{"compound": "K2Na2NbW3O12", "space_group": "Pmm2", "system": "(100) slab", "method": "DFT (r2SCAN)", "surface energy [J/m2]": 1.07}
{"compound": "Gd4As3", "space_group": "I-43d", "system": "(321) slab", "method": "r2SCAN+rVV10", "surface energy [J/m2]": 1.25}
{"compound": "Nb3Ir", "space_group": "Pm-3n", "system": "(210) surface", "method": "DFT (r2SCAN)", "surface energy [J/m2]": 2.82}
{"compound": "La2Pt3Si", "space_group": "R-3m", "system": "(20-25) slab", "method": "DFT (r2SCAN)", "surface energy [J/m2]": 0.86}